DFT-HSE06 predicts that the BiAgK2 (1 1 0) surface in Cmcm, no. 63 (terminated by K over Bi, from the bulk band edges) has an electron affinity of 1.4 eV. r2SCAN with HSE06 band edges gives the Tm_{Zn} defect in B3 zinc oxide (under the most favorable growth conditions for the defect) (remark: further charges may be stable) a formation energy with Fermi level in mid gap of -0.05 eV. r2SCAN+rVV10 gives InAt2 in Pnna, no. 52 a nearest neighbours (In–At) of 2.83 Å. DFT-HSE06 gives the (11-1) surface of Ba5CrN5 in C2/m (ending in N over 2 Ba, from the bulk band edges) an ionization potential of 2.6 eV.